Calculated properties

An In atom (bonded to 6 O; 3.82 Å from the defect) at interstitial H (charge -1; as H on metal; nearest metals In at 1.8 Å, In at 1.9 Å, In at 2.6 Å, Zn at 3.2 Å and In at 3.6 Å) in InGaZnO4 quenched into the amorphous state at 270 K ps⁻¹ was studied in LAK on r2SCAN geometries (remark: such values missed their lab check, which had only other elements; a learned potential made the glass; usually not the lowest form at this charge), where its indium-115 quadrupolar coupling C_Q equals -182 MHz.